{"compound": "LaIr2GaGe (100) surface", "space_group": "P4/nmm, tetragonal", "system": "8.4 Å thin film", "method": "r2SCAN meta-GGA", "avg. NN distance r_NN [Å]": 2.592, "film thickness t from the outermost nuclear positions [Å]": 6.752, "separation of the closest pair of atoms [Å]": 2.427}
{"compound": "VSn2S6", "space_group": "R-3", "system": "sheet, 1 layer", "method": "r²SCAN+D3(BJ)", "avg. NN distance r_NN [Å]": 2.426, "separation of the outermost nuclei along the surface normal [Å]": 2.808, "cell length a [Å]": 6.220}
{"compound": "TaNbC2", "space_group": "I41/amd", "system": "(101) surface, 8.0 Å film", "method": "r2SCAN meta-GGA", "avg. NN distance r_NN [Å]": 2.076, "film thickness t from the outermost nuclear positions [Å]": 6.996, "separation of the closest pair of atoms [Å]": 2.012}
{"compound": "AuPd2InSn2 (10-10) surface", "space_group": "P-3m1, trigonal", "system": "4.0 Å thin film", "method": "r2SCAN meta-GGA", "avg. NN distance r_NN [Å]": 2.698, "film thickness t from the outermost nuclear positions [Å]": 3.578, "separation of the closest pair of atoms [Å]": 2.652}
{"compound": "V3CoNi2 (110) surface", "space_group": "P4/mmm, tetragonal", "system": "7.1 Å thin film", "method": "r2SCAN meta-GGA", "avg. NN distance r_NN [Å]": 2.411, "film thickness t from the outermost nuclear positions [Å]": 5.391, "separation of the closest pair of atoms [Å]": 2.356}
{"compound": "beta-Ta2N (11-20) surface", "system": "7.9 Å thin film", "method": "r2SCAN meta-GGA", "avg. NN distance r_NN [Å]": 2.103, "film thickness t from the outermost nuclear positions [Å]": 6.606, "separation of the closest pair of atoms [Å]": 2.072}
{"compound": "Ti3Sb (101) surface", "space_group": "I4/mcm, tetragonal", "system": "4.6 Å thin film", "method": "r2SCAN meta-GGA", "avg. NN distance r_NN [Å]": 2.665, "film thickness t from the outermost nuclear positions [Å]": 3.229, "separation of the closest pair of atoms [Å]": 2.550}
{"compound": "In2HfO5 (001) surface", "space_group": "Cmcm, orthorhombic", "system": "16.1 Å thin film", "method": "HSE06 hybrid DFT", "avg. NN distance r_NN [Å]": 2.036, "film thickness t from the outermost nuclear positions [Å]": 14.03, "separation of the closest pair of atoms [Å]": 1.925}
{"compound": "CuSn2As3", "space_group": "Cc", "system": "(010) surface, 12.4 Å film", "method": "r2SCAN meta-GGA", "avg. NN distance r_NN [Å]": 2.442, "film thickness t from the outermost nuclear positions [Å]": 10.85, "separation of the closest pair of atoms [Å]": 2.340}
{"compound": "In3BiSe (010) surface", "space_group": "P21/m, monoclinic", "system": "8.9 Å thin film", "method": "DFT (PBEsol)", "avg. NN distance r_NN [Å]": 2.826, "film thickness t from the outermost nuclear positions [Å]": 8.236, "separation of the closest pair of atoms [Å]": 2.695}
{"compound": "K3Cl2I (11-20) surface", "space_group": "P-3m1, trigonal", "system": "4.6 Å thin film", "method": "HSE06 hybrid DFT", "avg. NN distance r_NN [Å]": 3.055, "film thickness t from the outermost nuclear positions [Å]": 3.080, "separation of the closest pair of atoms [Å]": 2.985}
{"compound": "TaMn4Al3 (110) surface", "space_group": "P4/mmm, tetragonal", "system": "6.3 Å thin film", "method": "r2SCAN meta-GGA", "avg. NN distance r_NN [Å]": 2.588, "film thickness t from the outermost nuclear positions [Å]": 4.710, "separation of the closest pair of atoms [Å]": 2.575}
{"compound": "La2NiS (001) surface", "space_group": "Cmcm, orthorhombic", "system": "6.2 Å thin film", "method": "DFT (PBEsol)", "avg. NN distance r_NN [Å]": 2.678, "film thickness t from the outermost nuclear positions [Å]": 4.224, "separation of the closest pair of atoms [Å]": 2.345}
{"compound": "LaScNi2Si2 (11-20) surface", "space_group": "P-3m1, trigonal", "system": "4.1 Å thin film", "method": "r2SCAN meta-GGA", "avg. NN distance r_NN [Å]": 2.435, "film thickness t from the outermost nuclear positions [Å]": 2.574, "separation of the closest pair of atoms [Å]": 2.300}
{"compound": "Ti3Au5 (110) surface", "space_group": "P4/mmm, tetragonal", "system": "12.0 Å thin film", "method": "r2SCAN meta-GGA", "avg. NN distance r_NN [Å]": 2.744, "film thickness t from the outermost nuclear positions [Å]": 9.962, "separation of the closest pair of atoms [Å]": 2.699}
{"compound": "Mn2FeGa", "system": "film, in (110) orientation,, thickness ~8 Å, Sn replacing the outermost Ga atoms", "method": "DFT (PBEsol)", "remark": "doubtful", "avg. NN distance r_NN [Å]": 2.396, "separation of the outermost nuclei along the surface normal [Å]": 7.022, "substituent–host nearest-neighbor distance in the film [Å]": 2.556}
{"compound": "YScN2 (001) surface", "space_group": "I41/amd, tetragonal", "system": "9.3 Å thin film", "method": "HSE06 hybrid DFT", "avg. NN distance r_NN [Å]": 2.227, "film thickness t from the outermost nuclear positions [Å]": 7.102, "separation of the closest pair of atoms [Å]": 2.088}
{"compound": "CdGaSbSe (11-20) surface", "space_group": "R3m, rhombohedral", "system": "15.1 Å thin film", "method": "HSE06 hybrid DFT", "avg. NN distance r_NN [Å]": 2.550, "film thickness t from the outermost nuclear positions [Å]": 13.62, "separation of the closest pair of atoms [Å]": 2.394}
{"compound": "Sc2HfGa", "system": "film, in (110) orientation,, slab thickness of about 9 Å, indexed in the ordered cell, Ga atoms nearest the surface replaced with Al", "method": "DFT (PBEsol)", "avg. NN distance r_NN [Å]": 2.900, "separation of the outermost nuclei along the surface normal [Å]": 6.915, "substituent–host nearest-neighbor distance in the film [Å]": 2.925}
{"compound": "Ta3W2Mo3", "space_group": "Immm", "system": "(010) surface, 4.5 Å film", "method": "r2SCAN meta-GGA", "avg. NN distance r_NN [Å]": 2.628, "film thickness t from the outermost nuclear positions [Å]": 2.345, "separation of the closest pair of atoms [Å]": 2.498}
{"compound": "Co3PdNi2 (110) surface", "space_group": "P4/mmm, tetragonal", "system": "5.3 Å thin film", "method": "r2SCAN meta-GGA", "avg. NN distance r_NN [Å]": 2.461, "film thickness t from the outermost nuclear positions [Å]": 3.984, "separation of the closest pair of atoms [Å]": 2.408}
{"compound": "Fe6Co5Ni", "system": "film, in (10-10) orientation,, ~10 Å slab cut parallel to {211} of the cubic parent structure, with Ru occupying the outermost Fe sites", "method": "DFT (PBEsol)", "avg. NN distance r_NN [Å]": 2.355, "separation of the outermost nuclei along the surface normal [Å]": 9.460, "substituent–host nearest-neighbor distance in the film [Å]": 2.347}
{"compound": "Zr3SSe5", "space_group": "P31m, trigonal", "system": "nanosheet, 1L", "method": "HSE06+D3", "avg. NN distance r_NN [Å]": 2.627, "separation of the outermost nuclei along the surface normal [Å]": 3.153, "cell length a [Å]": 6.515}
{"compound": "ZrCu2Zn (110) surface", "space_group": "Fm-3m, cubic", "system": "10.8 Å thin film", "method": "r2SCAN meta-GGA", "avg. NN distance r_NN [Å]": 2.607, "film thickness t from the outermost nuclear positions [Å]": 8.913, "separation of the closest pair of atoms [Å]": 2.550}
{"compound": "RuO3 (11-20) surface", "space_group": "P6322, hexagonal", "system": "11.8 Å thin film", "method": "r2SCAN meta-GGA", "avg. NN distance r_NN [Å]": 1.820, "film thickness t from the outermost nuclear positions [Å]": 12.14, "separation of the closest pair of atoms [Å]": 1.667}
{"compound": "SrZn2Al2", "system": "(100) film, about 8 Å thick (on the ordered crystal's own axes), with In for the outermost Al", "method": "DFT (PBEsol)", "avg. NN distance r_NN [Å]": 2.694, "separation of the outermost nuclei along the surface normal [Å]": 6.585, "substituent–host nearest-neighbor distance in the film [Å]": 2.679}
{"compound": "YbCuSb2", "system": "film, in (100) orientation,, thickness ~13 Å, Y replacing the outermost Yb atoms", "method": "DFT (PBEsol)", "avg. NN distance r_NN [Å]": 2.763, "separation of the outermost nuclei along the surface normal [Å]": 11.26, "substituent–host nearest-neighbor distance in the film [Å]": 2.979}
{"compound": "HfNi2Si2 (100) surface", "space_group": "I4/mmm, tetragonal", "system": "5.6 Å thin film", "method": "r2SCAN meta-GGA", "avg. NN distance r_NN [Å]": 2.324, "film thickness t from the outermost nuclear positions [Å]": 4.164, "separation of the closest pair of atoms [Å]": 2.179}
{"compound": "ordered Cd0.6Hg0.4Se0.2Te0.8 (11-20) surface", "space_group": "R3m, rhombohedral", "system": "4.5 Å thin film", "method": "HSE06 hybrid DFT", "avg. NN distance r_NN [Å]": 2.707, "film thickness t from the outermost nuclear positions [Å]": 2.913, "separation of the closest pair of atoms [Å]": 2.581}
{"compound": "CoPdP", "space_group": "P4/nmm", "system": "(100) surface, 8.9 Å film", "method": "r2SCAN meta-GGA", "avg. NN distance r_NN [Å]": 2.226, "film thickness t from the outermost nuclear positions [Å]": 7.207, "separation of the closest pair of atoms [Å]": 2.144}
{"compound": "Ti3MoGa2 (100) surface", "space_group": "Cmmm, orthorhombic", "system": "8.5 Å thin film", "method": "r2SCAN meta-GGA", "avg. NN distance r_NN [Å]": 2.690, "film thickness t from the outermost nuclear positions [Å]": 6.499, "separation of the closest pair of atoms [Å]": 2.630}
{"compound": "Fe3Pt2 (001) surface", "space_group": "I4/mmm, tetragonal", "system": "9.2 Å thin film", "method": "r2SCAN meta-GGA", "avg. NN distance r_NN [Å]": 2.657, "film thickness t from the outermost nuclear positions [Å]": 7.258, "separation of the closest pair of atoms [Å]": 2.649}